DFT results

compound; space group; case; functional; remark; result
AlBaLaO₅Sr; Ima2, #46; -; an estimate of Ce³⁺'s light (r2SCAN+U ΔSCF and a learned potential's force constants); -; "estimated ΔE_Stokes(Ce³⁺) 0.34 eV; est. emission FWHM per band (Ce³⁺ doublet, 300 K) 238 meV"
Cu₂MgSe₃SiTe; Cm, #8; -; hybrid DFT (HSE06); -; computed electronic band gap 1.8 eV
In₃Pt₂; P-3m1, #164; -; r2SCAN+rVV10; -; B0 135 GPa
CdCN2; R-3m; -; HSEsol; -; formation energy 0.1 eV per atom
Sc3C2; P3m1; (11-20) surface; DFT (r2SCAN); -; surface energy σ 1.9 J/m²
BeO₃Si; R-3c, #167; point defect Niᵢ; r2SCAN, against HSE06's band edges; -; "donor CTL below the CB minimum 3.22 eV; EA − EV 6.46 eV; ionisation energy of the defect's deepest level with respect to the closer band edge 3.22 eV"
ClLa₂S₆SrTa(10-2) surface; P2₁, #4; -; DFT (r2SCAN); -; surface energy σ 0.4 J/m²
HfO₆Ra₂Ti; Fm-3m, #225; -; DFT (r2SCAN); -; B0 171 GPa
Hf₃N₁₆Na₄Ti₉(115) surface; Pm, #6; -; DFT (r2SCAN); -; surface energy σ 1.2 J/m²
B₁₂Hg₄Sc₇(0001) surface; P-6m2, #187; -; DFT (r2SCAN); -; work function 4.4 eV
BaCa(O2)2; P21/c; -; DFT (r2SCAN); -; formation energy -2.1 eV per atom
Nb₄O₁₅Sr₅; P-3c1, #165; -; DFT (r2SCAN); -; "degree of elongation of the equilibrium particle shape 1; flatness of the minimum-surface-energy crystal shape 1.33; dominant facet family's share of the equilibrium crystal shape (ECS) area 33 %; weighted surface energy γ̄ (Wulff shape) 1.00 J/m²; formation energy of a 5 nm nanoparticle -3.108 eV per atom"
Br₅Cs₂Tl; Pnma, #62; -; r2SCAN+rVV10; -; "degree of elongation of the equilibrium particle shape 1.1; flatness of the minimum-surface-energy crystal shape 1.01; dominant facet family's share of the equilibrium crystal shape (ECS) area 33 %; weighted surface energy γ̄ (Wulff shape) 0.18 J/m²; formation energy of a 5 nm nanoparticle -1.329 eV per atom; Wulff shape sphericity Ψ 0.93"
C₈Sn₃Zr₉; R-3m, #166; compare: mixture; RPBE against the same mixture relaxed again; -; RPBE formation energy with respect to the mixture of competing phases 91 meV atom⁻¹
Cu₈GdMg₃PSe₁₂Si₄Te₃; Pm, #6; -; hybrid DFT (HSE06); -; computed electronic band gap 1.7 eV
O₄RhTa; P2/c, #13; -; derived from HSE06, and from the study of doping limits (r2SCAN, against HSE06's band edges); -; doping-limit window width 0.89 eV
GeHfIr; Pnma, #62; -; DFT (r2SCAN); -; formation energy -0.9 eV per atom
B₂IN₃Sr₂; P2₁, #4; -; r2SCAN+rVV10; -; net magnetic moment μ 0.0 μB/atom
Mo₅OsSi₁₂; C2/m, #12; -; DFT (r2SCAN); -; "mass density 7.00 g cm⁻³; energy relative to competing phases 73 meV atom⁻¹; cohesive energy 5.53 eV per atom; DOS(EF) 0.19 per eV per atom"
B₂BrCo₄La₃Si₂; P4/mmm, #123; -; DFT (r2SCAN); -; "degree of elongation of the equilibrium particle shape 1; flatness of the minimum-surface-energy crystal shape 5.32; dominant facet family's share of the equilibrium crystal shape (ECS) area 73 %; weighted surface energy γ̄ (Wulff shape) 0.56 J/m²; formation energy of a 5 nm nanoparticle -0.576 eV per atom; Wulff shape sphericity Ψ 0.61"
O₄SbSc; P2/c, #13; -; r2SCAN+rVV10; -; "mass density 5.52 g cm⁻³; energy relative to competing phases -85 meV atom⁻¹; cohesive energy 5.69 eV per atom"
cubic spinel cadmium chromite(211) surface; -; -; DFT (r2SCAN); may be polar; surface energy σ 1.9 J/m²
O₆Si₂Ti(111) surface; C2/m, #12; -; DFT (r2SCAN); -; surface energy σ 1.2 J/m²
Er3Ni7B2; P63/mmc; -; DFT (r2SCAN); -; "shear modulus 78 GPa; Young modulus 200 GPa"